A freestanding 1.2 nm (110) film of CoAl (cobalt aluminide) (Pm-3m) (thickness: 6 atomic layers, top-side adsorbate: ordered Cl at 8.9 atoms/nm², temperature: 300 K, transport direction: [1-10]) was studied in RPBE on rescaled PBEsol geometries (remark: not checked against measurements; the adsorbed atoms are so close that they probably repel and overlap), where its ballistic conductance per unit width equals 4.92 G₀/nm, its Sharvin conductance per unit cross section G_Sh/A equals 0.313 ×10¹⁵ S/m², its ballistic conductance per unit area relative to bulk equals 0.747, its CRTA conductivity divided by the bulk value at identical τ equals 0.418 and its G_bal/G_bal,clean along the same crystal direction equals 0.761.

Within optB88-vdW//rev-vdW-DF2, the reaction HMe-amd* → Me-amd* + H* on Ir(111) (HMe-amd: N,N'-dimethylacetamidine, Me-amd: N,N'-dimethylacetamidinate) (remark: not checked against measurements) is found to have an energy of reaction with all species adsorbed separately of -0.21 eV.

Within r2SCAN+rVV10//rev-vdW-DF2, CH2CHCH2O* → CH2CHCHO* + H* on Rh(111) (remark: not checked against measurements; the slab's lower magnetic state isn't used) is found to have an energy of reaction with all species adsorbed separately of -0.76 eV.

An O atom (neighbours Ga at 1.85 Å (which has 4 O), In at 2.06 Å (5 O), In at 2.26 Å (5 O); 3.21 Å from the defect) at an O vacancy (charge 0; the missing O was bonded to 3 In and 1 Zn; nearest metals Zn at 1.7 Å, In at 1.8 Å, In at 2.6 Å, In at 3.1 Å and In at 3.3 Å) in amorphous InGaZnO4 (cooled at 3 K/ps) was studied in LAK ΔSCF on r2SCAN geometries (remark: not checked against measurements; a learned potential made the glass), where its ΔBE(O 1s) relative to the O mean in the defect-free film equals -0.18 eV.

Fe adatom on free-standing O-doped 1H-WS2 monolayer (one upper-face S replaced by O) was studied in r2SCAN+rVV10 (remark: this method missed its lab check), where its adsorption energy at the most stable site, relative to the isolated atom (positive = bound) equals 1.67 eV, its energy of the transition state for crossing the sheet, with the free atom as zero equals 1.63 eV, its energy of the Fe atom at its global minimum site, bulk Fe as reference equals 3.22 eV, its transition-state energy for passing through the sheet, relative to bulk Fe equals 6.51 eV, its energy relative to an adatom on the pristine sheet at its deepest site equals -0.02 eV and its energy of the penetration transition state referenced to the adatom on the pristine sheet equals 3.28 eV.

Within DFT (r2SCAN), the hydrogen interstitial in zinc-blende SiGe (ordered alloy, total magnetic moment 0 μB for q = +1 and 1 μB for q = 0, metastable configuration for q = 0) (remark: one charge is never the lowest (negative U); this method missed its lab check) is found to have a (0/+) CTL above the VBM of 0.57 eV and a (0/+) CTL below the CBM of 0.21 eV.

the surface reaction SiF3* → SiF2* + F* on the Si-terminated MnP-type RhSi(011) surface (axes b < a < c) was studied in harmonic transition-state theory on RPBE//rev-vdW-DF2, where its log10(k_f/s⁻¹) at 200 °C equals 10.5, its log10(k_f/s⁻¹) at 300 °C equals 10.8, its log10(k_f/s⁻¹) at 400 °C equals 11.1 and its log10(k_rev/s⁻¹) at 300 °C, per site at unit coverages equals 7.2.

Within DFT (r2SCAN), an O atom (bonded to 3 In and 1 Ga; 3.26 Å from the defect) at an O vacancy holding one H (charge -1; as H on metal; the missing O was bonded to 1 In and 2 Ga; nearest metals Ga at 1.9 Å, Ga at 2.1 Å, In at 2.2 Å, In at 3.5 Å and Ga at 3.7 Å) in a-In-Ga-O (cation ratio In:Ga = 1:1) (remark: such values missed their lab check; a learned potential made the glass; metals trap two of the electrons, and in HSE06 such forms are almost never as stable as charge +1) is found to have a ¹⁷O quadrupole coupling constant (C_Q) of -1.80 MHz and a η (EFG) of 0.85.

Within r2SCAN+rVV10, a 2-atom In cluster on Ru(0001), with a full layer of H in fcc hollows (lowest flat-lying form) is found to have a min. d(In–In), intracluster of 3.26 Å, a min. distance to a surface hydrogen atom of 2.27 Å, a cluster net charge from Bader analysis of 0.95 e, a m_s of the cluster (Hirshfeld, net) of 0.0 μ_B and a cluster adhesion energy referenced to the unrelaxed gas-phase cluster in its supported shape (positive means bound) of 3.80 eV.

Within PBE0-D3(BJ)//ωB97X-D3(BJ), gaseous Mo(C6H6)2 (name: bis(benzene)molybdenum) (remark: not checked against measurements) is found to have a VIE of 5.27 eV and a first adiabatic ionization energy of 5.31 eV.

dissociative ionization of gas-phase NbFCl3 by electron impact to give NbFCl2⁺ + Cl + 2e⁻ was studied in CCSD(T)//ωB97X-D3(BJ) (remark: not checked against measurements), where its thermochemical threshold at 0 K equals 12.20 eV.

N interstitial in an amorphous Al2O3 stack sandwiched between TiN(001) electrodes, with 5.2 more O atoms per nm² (separation of 1.0 Å from the electrode's top atomic plane facing interface 1, areal concentration 8.6×10¹³ cm⁻²) was studied in DFT (PBEsol) (remark: one site in one model; includes another atom's leaving its site; not checked against measurements), where its E_f(E_F,electrode) relative to molecular N2 equals 1.34 eV.

Al_6 on tetragonal W2N (β-Mo2N type), clean (001) surface (prior to any reaction with the substrate) was studied in RPBE (remark: the same calculation in r2SCAN+rVV10 missed its lab check; the surface is metastable, as it has a lower form), where its energy of the heaped or upright form less the flat-lying form equals 0.35 eV.

Within scalar-relativistic r2SCAN, an isolated neutral He–Rb atom pair (lowest-lying state found, classical elastic scattering, repulsive part of the interaction, He initially at rest, vs. Rb lab kinetic energy) (remark: not checked against measurements) is found to have a nuclear stopping cross section at 2235 eV of 323 eV Å², a nuclear stopping cross section at 6706 eV of 454 eV Å², a nuclear stopping cross section at 22353 eV of 551 eV Å² and a nuclear stopping cross section at 67059 eV of 572 eV Å².

Within LAK on r2SCAN geometries, an O atom (bonded to 1 In, 1 Ga and 2 Zn; 2.67 Å from the defect) at interstitial H (charge +1; as a hydroxyl; nearest metals Zn at 2.3 Å, Zn at 2.4 Å, Zn at 2.4 Å, In at 2.5 Å and Zn at 2.6 Å) in amorphous oxide with a metal composition of In:Ga:Zn = 1:1:4 (remark: such values missed their lab check; a learned potential made the glass; includes a lasting rearrangement of the glass) is found to have a ¹⁷O quadrupole coupling constant (C_Q) of 1.59 MHz.

the transition state for the protolysis reaction TiF4 + HN(CH3)2 → Ti(N(CH3)2)F3 + HF in the gas phase (S = 0 pathway) was studied in ωB97X-D3(BJ), where its forming H–F bond length equals 0.99 Å and its forming-bond H-F Mayer BO equals 0.79.